{"formula": "In₄N₃As", "sg": "Pmm2, orthorhombic", "xc": "HSE06", "density of states within about 0.2 eV of the Fermi level [states/eV per atom]": 0.071}
{"formula": "Ti₄NiAg", "sg": "P4/mmm, tetragonal", "case": "at the lattice parameters of Ti₄NiCu", "xc": "r2SCAN+rVV10", "density of states within about 0.2 eV of the Fermi level [states/eV per atom]": 0.558}
{"formula": "Pt", "sg": "I4/mmm", "experiment": "Pt (Fm-3m): plasma energy = 6.6 eV (300 K, infrared Drude fit); Pt (fcc, Fm-3m): plasma energy = 5.15 eV (optical)", "xc": "r²SCAN", "density of states within about 0.2 eV of the Fermi level [states/eV per atom]": 1.088, "mean Fermi velocity [10⁵ m/s]": 6.788, "Drude plasma energy (mean over directions) [eV]": 10.20, "Drude plasma energy (in the basal plane) [eV]": 9.977, "Drude plasma energy (along c) [eV]": 10.64, "resistivity times mean free path, ρλ (mean over directions) [10⁻¹⁶ Ω m²]": 3.847}
{"formula": "BaZnInSn", "sg": "R3m", "xc": "SCAN", "density of states within about 0.2 eV of the Fermi level [states/eV per atom]": 0.443, "mean Fermi velocity [10⁵ m/s]": 5.510}
{"formula": "YScPdPt", "sg": "Amm2, orthorhombic", "xc": "LDA", "density of states within about 0.2 eV of the Fermi level [states/eV per atom]": 0.696, "mean Fermi velocity [10⁵ m/s]": 4.138}
{"formula": "Lu₂SbTe", "sg": "P4/mmm, tetragonal", "xc": "LDA", "density of states within about 0.2 eV of the Fermi level [states/eV per atom]": 0.347, "mean Fermi velocity [10⁵ m/s]": 7.631}
{"formula": "BaPtS", "sg": "P6₃/mmc, hexagonal", "xc": "mTASK", "density of states within about 0.2 eV of the Fermi level [states/eV per atom]": 0.048}
{"formula": "Zr₂O", "sg": "P-3m1, trigonal", "xc": "N12", "density of states within about 0.2 eV of the Fermi level [states/eV per atom]": 0.336, "mean Fermi velocity [10⁵ m/s]": 4.790}
{"formula": "YHfPt4Si2", "sg": "P-6m2", "case": "on the lattice of YHfPt4Ga2", "xc": "MS2", "density of states within about 0.2 eV of the Fermi level [states/eV per atom]": 0.188}
{"formula": "Zr₃S₅Te", "sg": "P3m1, trigonal", "xc": "revTPSS", "density of states within about 0.2 eV of the Fermi level [states/eV per atom]": 0.221}
{"formula": "B2 IrAl", "sg": "Pm-3m", "case": "+2.25% biaxial strain in the (110) plane, other dimensions held", "xc": "r2SCAN+rVV10", "density of states within about 0.2 eV of the Fermi level [states/eV per atom]": 0.287, "mean Fermi velocity [10⁵ m/s]": 3.549, "energy relative to the unstrained cell [meV/atom]": 23.62, "mean in-plane stress, positive in tension [GPa]": 11.79}
{"formula": "V₄AuCuC₂", "sg": "P-6m2, hexagonal", "xc": "PBEsol", "density of states within about 0.2 eV of the Fermi level [states/eV per atom]": 0.670, "shear modulus (Hill average) [GPa]": 87.81, "Young's modulus (Hill average) [GPa]": 230.1, "elastic constant C11 [GPa]": 350.9, "elastic constant C12 [GPa]": 135.5, "elastic constant C13 [GPa]": 135.3}
{"formula": "TiW2C2", "sg": "Immm", "case": "on the lattice of TiV2C2", "xc": "r2SCAN+D3(BJ)", "density of states within about 0.2 eV of the Fermi level [states/eV per atom]": 0.509, "Drude plasma energy (mean over directions) [eV]": 5.208, "resistivity times mean free path, ρλ (mean over directions) [10⁻¹⁶ Ω m²]": 9.296}
{"formula": "RuAl₇", "sg": "P2/m, monoclinic", "xc": "WC", "density of states within about 0.2 eV of the Fermi level [states/eV per atom]": 0.387}
{"formula": "WReS3Te", "sg": "P3m1", "case": "+3.38% shear strain between [0001] and [1-100]", "xc": "optB88-vdW", "density of states within about 0.2 eV of the Fermi level [states/eV per atom]": 0.404, "energy relative to the unstrained cell [meV/atom]": 0.775, "shear stress [GPa]": 0.353}
{"formula": "TiNi2", "sg": "Cmcm", "xc": "r2SCAN+rVV10", "remark": "doubtful: the average over energy may be far from the value at the Fermi level itself, and can even change the other way", "density of states within about 0.2 eV of the Fermi level [states/eV per atom]": 0.853}
{"formula": "Ru₅Ni", "sg": "P-6m2, hexagonal", "case": "external pressure of 10 GPa", "xc": "r2SCAN-L", "density of states within about 0.2 eV of the Fermi level [states/eV per atom]": 0.960}
{"formula": "Si₂CGe", "sg": "Pmm2, orthorhombic", "xc": "GFN1-xTB (tight binding)", "density of states within about 0.2 eV of the Fermi level [states/eV per atom]": 0.118}
{"formula": "VWSe3Te", "sg": "P3m1", "case": "on the lattice of TaWSe3Te", "xc": "r2SCAN+D3(BJ)", "density of states within about 0.2 eV of the Fermi level [states/eV per atom]": 0.100, "spin polarisation near the Fermi level [%]": 5.72, "largest spin moment on one atom [μB]": 1.108}
{"formula": "TiTaAl6", "sg": "C2/m", "xc": "SCAN", "density of states within about 0.2 eV of the Fermi level [states/eV per atom]": 0.307}
{"formula": "TiWNi₂Zn₂", "sg": "P-3m1, trigonal", "xc": "r²SCAN", "density of states within about 0.2 eV of the Fermi level [states/eV per atom]": 0.379, "Drude plasma energy (mean over directions) [eV]": 3.390, "Drude plasma energy (in the basal plane) [eV]": 3.026, "Drude plasma energy (along c) [eV]": 4.022, "resistivity times mean free path, ρλ (mean over directions) [10⁻¹⁶ Ω m²]": 17.19, "resistivity times mean free path, ρλ (in the basal plane) [10⁻¹⁶ Ω m²]": 20.22}
{"formula": "PdAuSn", "sg": "I4mm, tetragonal", "xc": "r²SCAN", "density of states within about 0.2 eV of the Fermi level [states/eV per atom]": 0.342, "Drude plasma energy (mean over directions) [eV]": 7.292, "Drude plasma energy (in the basal plane) [eV]": 7.447, "Drude plasma energy (along c) [eV]": 6.972, "resistivity times mean free path, ρλ (mean over directions) [10⁻¹⁶ Ω m²]": 9.736, "resistivity times mean free path, ρλ (in the basal plane) [10⁻¹⁶ Ω m²]": 9.155}
{"formula": "Sc₂RhNi", "sg": "P4/mmm, tetragonal", "xc": "LDA", "density of states within about 0.2 eV of the Fermi level [states/eV per atom]": 0.505, "mean Fermi velocity [10⁵ m/s]": 4.914}
{"formula": "ZrSe", "sg": "P4/nmm", "case": "on the lattice of ZrS", "xc": "LDA", "density of states within about 0.2 eV of the Fermi level [states/eV per atom]": 0.632}